Calculations on ZrIn<sub>3</sub>Sc<sub>3</sub>Se<sub>8</sub> in R-3m, No. 166 with hybrid DFT (HSE06) yield a computed band gap of 0.29 eV.

With hybrid DFT (HSE06), we obtain for Au<sub>2</sub>Mg<sub>2</sub>Ca<sub>3</sub>P<sub>4</sub> in P-3m1, No. 164 a computed band gap of 0.15 eV.

With DFT (r2SCAN), we obtain for strontium metaborate (SrB<sub>2</sub>O<sub>4</sub>) in Cc, No. 9 a computed band gap of 6.43 eV.

With hybrid DFT (HSE06), we obtain for ZrPuK<sub>2</sub>S<sub>4</sub> in P2/m, No. 10 a computed band gap of 0.00 eV.

With hybrid DFT (HSE06), we obtain for Zr<sub>4</sub>Sr<sub>3</sub>BaSe<sub>12</sub> in Pm, No. 6 a computed band gap of 0.81 eV.

Calculations on Ba2OBr2 in Ibam with hybrid DFT (HSE06) yield a computed band gap of 4.42 eV.

With hybrid DFT (HSE06), we obtain for AlGeTe<sub>3</sub> in P-31m, No. 162 a computed band gap of 1.66 eV.

With hybrid DFT (HSE06), we obtain for PdCu<sub>2</sub>Tl<sub>3</sub>Br<sub>8</sub> in P-3m1, No. 164 a computed band gap of 0.00 eV.